* NbTaSi3C5 [No. 156], under an applied pressure of 6 GPa: r2SCAN+SOC volume 11.6 Å³/atom
* MgSrBa2 [No. 123]: WC volume 47.9 Å³/atom
* AlWNbTi [No. 139]: PBEsol bulk modulus 172 GPa
* AlNa2H5 [No. 123]: PBEsol+D3(BJ) formation energy -0.17 eV/atom